Task: estimate the HSE06 result for arsenic atom replacing sulfur in a free-standing 2H-WS2 monolayer (remark: a lower bound, as the guest's own compounds aren't counted; not checked against measurements).
Answer: zero-charge defect formation energy, tungsten-rich growth conditions, solid As as reference phase 1.04 eV and zero-charge defect formation energy, sulfur-rich growth conditions, solid As as reference phase 2.41 eV

Task: estimate the rev-vdW-DF2 result for platinum atom replacing sulfur in a free-standing 2H-MoS2 monolayer (remark: a lower bound, as the guest's own compounds aren't counted; not checked against measurements).
Answer: formation energy of the neutral defect, Mo-rich, relative to face-centred cubic Pt 1.72 eV and formation energy of the neutral defect, S-rich, relative to face-centred cubic Pt 3.06 eV

Q: What does r2SCAN+rVV10 give for bismuth atom replacing selenium in a free-standing 2H-WSe2 monolayer (remark: not checked against measurements)?
A: The E_f (q = 0) vs. solid Bi and solid Se is 2.61 eV.

Q: What does HSE06 give for an adatom of F on free-standing monolayer h-BN (remark: not checked against measurements)?
A: The formation energy of the neutral defect relative to gas-phase F2 is -0.33 eV.

Q: What does rev-vdW-DF2 give for nickel atom replacing selenium in a free-standing 2H-MoSe2 monolayer (remark: not checked against measurements)?
A: The formation energy when neutral (from fcc Ni and solid Se) is 3.07 eV.

Q: What does rev-vdW-DF2 give for titanium atom replacing molybdenum in a free-standing 2H-MoTe2 monolayer (remark: not checked against measurements)?
A: The neutral defect formation energy referenced to hcp Ti and bcc Mo is -0.44 eV.

Task: estimate the rev-vdW-DF2 result for Sn_S in free-standing monolayer 1T-HfS2 (remark: depends on the cell's size; a carrier spreads over the cell; a lower bound, as the guest's own compounds aren't counted; not checked against measurements).
Answer: neutral defect formation energy under Hf-rich conditions, with μ_Sn referenced to α-Sn 1.27 eV and neutral defect formation energy under S-rich conditions, with μ_Sn referenced to α-Sn 3.62 eV